Computed values

With PET-OMAD-S (machine-learned potential), we obtain for Ge1 O4 Si1 [Cmmm] an isotropic shear modulus μ (Hill approximation) of 164.9 GPa, an E_Hill of 408.0 GPa, a Poisson's ratio from the Hill-averaged bulk and shear moduli of 0.237, a polycrystalline longitudinal sound velocity of 9.506 km s⁻¹, a transverse elastic wave velocity in the polycrystal of 5.584 km s⁻¹ and a θD from elastic constants of 898.9 K.